DFT results

* tetragonal InSc4N5 (space group I4/m, tetragonal): MS2 theoretical maximum gap around the Fermi energy 1.257 eV, theoretical energy gap between occupied and unoccupied states 1.257 eV
* monoclinic TaLuO4 (space group P2/c, monoclinic), La incorporated on the Lu sublattice, substituted fraction x = 1/4: PBEsol theoretical maximum gap around the Fermi energy 3.990 eV, theoretical energy gap between occupied and unoccupied states 3.990 eV